Calculated properties

compound & symmetry & functional & result \\
\hline
monoclinic Bi$_{2}$CuPdO$_{6}$ & P2$_{1}$/c, No. 14 & r2SCAN & energy separation to the next valence band of the same spin 0.00 eV \\
cubic Mn$_{22}$SiC$_{6}$ & Fm$\bar{3}$m, No. 225 & r2SCAN & average volume per atom 10.5 Å3/atom \\